First-principles data

formula, space group, method, result
LaTaSn, P4/nmm, r2SCAN meta-GGA, closest Ta–Sn contact distance 2.92 Å; closest La–Sn contact distance 3.21 Å
Ba3SnTe4, P4/mmm, r2SCAN+rVV10, closest Sn–Te contact distance 3.30 Å; closest Ba–Te contact distance 3.37 Å
Ti5NbCo6, Immm, r2SCAN meta-GGA, closest Ti–Co contact distance 2.57 Å; closest Nb–Co contact distance 2.63 Å
CoPd2, Immm, r2SCAN meta-GGA, first-neighbor distance r(Pd–Pd) 2.65 Å; closest Co–Pd contact distance 2.66 Å
C19H14BrNO5, P21, r2SCAN+rVV10, closest C–H contact distance 1.08 Å; closest C–O contact distance 1.21 Å; closest O–N contact distance 1.22 Å; first-neighbor distance r(C–C) 1.38 Å; closest C–Br contact distance 1.90 Å
BaAg2ThBr8, P-1, r2SCAN+rVV10, closest Ag–Br contact distance 2.60 Å; closest Th–Br contact distance 2.82 Å; closest Ba–Br contact distance 3.18 Å
LaMgIn2, P4/mmm, r2SCAN meta-GGA, closest La–In contact distance 3.35 Å; closest Mg–In contact distance 3.35 Å
TlBiVI6, P312, r2SCAN+U+rVV10, closest V–I contact distance 2.88 Å; closest Bi–I contact distance 3.08 Å; closest Tl–I contact distance 3.42 Å
La2Pt4Ge3Bi, P-4m2, r2SCAN meta-GGA, closest Pt–Ge contact distance 2.44 Å; closest Pt–Bi contact distance 2.73 Å; closest La–Pt contact distance 3.32 Å
LaMgCuGe2, I-4m2, r2SCAN meta-GGA, first-neighbor distance r(Ge–Ge) 2.52 Å; closest Cu–Ge contact distance 2.60 Å; closest Mg–Ge contact distance 2.60 Å; closest La–Ge contact distance 3.28 Å
Ti2CBi, R-3m, r2SCAN meta-GGA, closest Ti–C contact distance 2.16 Å; closest Ti–Bi contact distance 3.08 Å
Sc2RuPd, P4/mmm, r2SCAN meta-GGA, closest Sc–Ru contact distance 2.76 Å; closest Sc–Pd contact distance 2.85 Å
InGa2, I4/mmm, r2SCAN meta-GGA, first-neighbor distance r(Ga–Ga) 2.85 Å; first-neighbor distance r(In–In) 3.16 Å
CsHoMgCl6, P312, r2SCAN+rVV10, closest Mg–Cl contact distance 2.51 Å; closest Ho–Cl contact distance 2.62 Å; closest Cs–Cl contact distance 3.43 Å
KZnP3O9, R3, r2SCAN meta-GGA, closest P–O contact distance 1.49 Å; closest Zn–O contact distance 2.08 Å; closest K–O contact distance 2.76 Å
Sr4Pt, Pm-3m, r2SCAN meta-GGA, closest Sr–Pt contact distance 3.03 Å; first-neighbor distance r(Sr–Sr) 4.28 Å